DFT results

formula  theory  Br-H distance in the transition state (breaking bond) [Å]  magnitude of the transition state's imaginary frequency (rigid slab) [cm-1]  net Bader charge on the adsorbate in the transition state [e]  zero-point correction to the forward barrier [eV]
the reaction HBr* → Br* + H* on Si-terminated hexagonal MoSi2(10-11)  rev-vdW-DF2  1.60  101  -0.17  -0.05